First-principles data

DFT-PBEsol run on rock-salt ThC [Fm-3m] finished: heat of formation = -0.3 eV atom⁻¹; vs experiment: formation enthalpy -126.4 kJ/mol (cubic, 298 K)
DFT (r2SCAN) run on tetragonal Na6HCl3 [P4mm, #99] finished: optical transmission window width above the lowest-energy plasmon = 0.00 eV, spectral width of the hyperbolic region = 0.92 eV, CIE 1976 a,b chroma = 11, lightness L* = 54, CIELAB red–green component = 11, b* = 2
r2SCAN+rVV10 run on monoclinic LiSc(CN2)2 [P2/m, #10] finished: magnetization M = 0.0 Bohr magnetons per atom
DFT (r2SCAN) run on tetragonal BiPaO4 [I4_1/amd, #141] finished: mass per unit volume = 10.21 g cm⁻³, energy relative to competing phases = -75 meV atom⁻¹, atomisation energy per atom = 6.17 eV atom⁻¹
r2SCAN+rVV10 run on monoclinic BiTaF6 [C2/m, #12] finished: magnetization M = 0.0 Bohr magnetons per atom
DFT (r2SCAN) run on Pa2HO3 [P-4m2] finished: magnetization M = 0.5 Bohr magnetons per atom
DFT-PBE run on tetragonal MgPt4Al4 [P4/m, #83] finished: heat of formation = -0.9 eV atom⁻¹
DFT (r2SCAN) run on trigonal Li2MgPd3 [P-3m1, #164] finished: magnetization M = 0.0 Bohr magnetons per atom